Calculated properties

NbNi6Te2 (I4mm) | r2SCAN meta-GGA | share of sunlight that a flat surface absorbs 41 % | plasmonic quality −ε1/ε2 at 350 nm 0.27 | reflectance at 350 nm 54 % | transmittance of daylight through a film 10 nm thick 20 % | contrast of the reflectance between polarisations at 350 nm 6 points | ratio of the second-greatest to the greatest of the three principal plasma energies 1
BaPtP (P-6m2, hexagonal) | r2SCAN meta-GGA | share of sunlight that a flat surface absorbs 48 % | plasmonic quality −ε1/ε2 at 800 nm 0.43 | reflectance at 800 nm 59 % | transmittance of daylight through a film 10 nm thick 56 % | contrast of the reflectance between polarisations at 800 nm 37 points | ratio of the second-greatest to the greatest of the three principal plasma energies 1
In3Te (Pm-3m, cubic) | r2SCAN+rVV10 | share of sunlight that a flat surface absorbs 33 % | plasmonic quality −ε1/ε2 at 532 nm 0.28 | reflectance at 532 nm 62 % | transmittance of daylight through a film 10 nm thick 18 %
SrCa3Pt (Cmmm, orthorhombic) | r2SCAN meta-GGA | share of sunlight that a flat surface absorbs 36 % | plasmonic quality −ε1/ε2 at 633 nm 1.00 | reflectance at 633 nm 65 % | transmittance of daylight through a film 10 nm thick 54 % | contrast of the reflectance between polarisations at 633 nm 14 points | ratio of the second-greatest to the greatest of the three principal plasma energies 0.93
BaPd2Sn2 (P4/nmm, tetragonal) | r2SCAN meta-GGA | share of sunlight that a flat surface absorbs 36 % | plasmonic quality −ε1/ε2 at 532 nm 0.92 | reflectance at 532 nm 60 % | transmittance of daylight through a film 10 nm thick 46 %
Li2MgIn2 (R-3m, rhombohedral) | r2SCAN meta-GGA | share of sunlight that a flat surface absorbs 29 % | plasmonic quality −ε1/ε2 at 300 nm 2.49 | reflectance at 300 nm 80 % | transmittance of daylight through a film 10 nm thick 15 % | contrast of the reflectance between polarisations at 300 nm 1 points | ratio of the second-greatest to the greatest of the three principal plasma energies 0.82
SrMg2Pd (Cmcm, orthorhombic) | r2SCAN meta-GGA | share of sunlight that a flat surface absorbs 28 % | plasmonic quality −ε1/ε2 at 300 nm 0.86 | reflectance at 300 nm 51 % | transmittance of daylight through a film 10 nm thick 45 %
copper germanium telluride (Imm2, orthorhombic) | r2SCAN meta-GGA | share of sunlight that a flat surface absorbs 64 % | plasmonic quality −ε1/ε2 at 633 nm 0.00 | reflectance at 633 nm 31 % | transmittance of daylight through a film 10 nm thick 44 %
barium monogermanide (Cmcm, orthorhombic) | r2SCAN meta-GGA | share of sunlight that a flat surface absorbs 60 % | plasmonic quality −ε1/ε2 at 532 nm 0.00 | reflectance at 532 nm 40 % | transmittance of daylight through a film 10 nm thick 33 % | contrast of the reflectance between polarisations at 532 nm 19 points
ZrGa2 (Cmmm) | r2SCAN+rVV10 | share of sunlight that a flat surface absorbs 43 % | plasmonic quality −ε1/ε2 at 555 nm 0.00 | reflectance at 555 nm 53 % | transmittance of daylight through a film 10 nm thick 19 % | contrast of the reflectance between polarisations at 555 nm 5 points | ratio of the second-greatest to the greatest of the three principal plasma energies 0.99
Nb4N5 (I4/m, tetragonal) | r2SCAN meta-GGA | share of sunlight that a flat surface absorbs 39 % | transmittance of daylight through a film 200 nm thick 0.0 %
iridium ditelluride (P-3m1, trigonal) | r2SCAN+rVV10 | share of sunlight that a flat surface absorbs 46 % | ratio of the second-greatest to the greatest of the three principal plasma energies 1 | mean absorption of a small sphere in water from 400 to 700 nm 14.2 μm² per μm³
NaIr2B2 (Fddd, orthorhombic) | r2SCAN meta-GGA | share of sunlight that a flat surface absorbs 53 % | plasmonic quality −ε1/ε2 at 633 nm 0.00 | reflectance at 633 nm 44 % | transmittance of daylight through a film 10 nm thick 28 % | contrast of the reflectance between polarisations at 633 nm 16 points | mean ε2 of the transitions between bands from 800 to 2500 nm 13.6
Sr2Mg3Zn (P63/mmc) | r2SCAN meta-GGA | share of sunlight that a flat surface absorbs 28 % | plasmonic quality −ε1/ε2 at 300 nm 1.01 | reflectance at 300 nm 55 % | transmittance of daylight through a film 10 nm thick 35 %
BaMgGe4 (P6/mmm, hexagonal) | r2SCAN meta-GGA | share of sunlight that a flat surface absorbs 34 % | plasmonic quality −ε1/ε2 at 800 nm 0.91 | reflectance at 800 nm 65 % | transmittance of daylight through a film 10 nm thick 23 %
CsCl-type LiHg (Pm-3m) | r2SCAN meta-GGA | share of sunlight that a flat surface absorbs 19 % | plasmonic quality −ε1/ε2 at 555 nm 1.08 | reflectance at 555 nm 73 % | transmittance of daylight through a film 10 nm thick 24 % | contrast of the reflectance between polarisations at 555 nm 0 points | ratio of the second-greatest to the greatest of the three principal plasma energies 1
Li2PdAl (F-43m) | r2SCAN meta-GGA | share of sunlight that a flat surface absorbs 16 % | plasmonic quality −ε1/ε2 at 633 nm 3.42 | reflectance at 633 nm 87 % | transmittance of daylight through a film 10 nm thick 52 %
YTe2 (P4/nmm, tetragonal) | r2SCAN+rVV10 | share of sunlight that a flat surface absorbs 53 % | plasmonic quality −ε1/ε2 at 633 nm 0.00 | reflectance at 633 nm 29 % | transmittance of daylight through a film 10 nm thick 60 % | contrast of the reflectance between polarisations at 633 nm 8 points
Ca2In5Si (P4/mmm, tetragonal) | r2SCAN meta-GGA | share of sunlight that a flat surface absorbs 18 % | plasmonic quality −ε1/ε2 at 532 nm 1.60 | reflectance at 532 nm 80 % | transmittance of daylight through a film 10 nm thick 22 % | contrast of the reflectance between polarisations at 532 nm 2 points
ScThS3 (Cmcm, orthorhombic) | r2SCAN+rVV10 | share of sunlight that a flat surface absorbs 70 % | plasmonic quality −ε1/ε2 at 633 nm 0.00 | reflectance at 633 nm 13 %
half-Heusler ScPtSn | r2SCAN meta-GGA | share of sunlight that a flat surface absorbs 55 % | plasmonic quality −ε1/ε2 at 633 nm 0.00 | reflectance at 633 nm 29 % | transmittance of daylight through a film 10 nm thick 37 %
CaMgHg (Pnma, orthorhombic) | r2SCAN meta-GGA | share of sunlight that a flat surface absorbs 28 % | plasmonic quality −ε1/ε2 at 350 nm 1.10 | reflectance at 350 nm 59 % | transmittance of daylight through a film 10 nm thick 32 % | contrast of the reflectance between polarisations at 350 nm 19 points | ratio of the second-greatest to the greatest of the three principal plasma energies 0.82
NaAg6Te4 (I4/mmm) | r2SCAN+rVV10 | share of sunlight that a flat surface absorbs 67 % | plasmonic quality −ε1/ε2 at 633 nm 0.00 | reflectance at 633 nm 31 % | transmittance of daylight through a film 10 nm thick 41 % | contrast of the reflectance between polarisations at 633 nm 25 points | mean ε2 of the transitions between bands from 800 to 2500 nm 4.6
Hf6NiSi2 (P-62m, hexagonal) | r2SCAN meta-GGA | share of sunlight that a flat surface absorbs 44 % | plasmonic quality −ε1/ε2 at 633 nm 0.03 | reflectance at 633 nm 56 %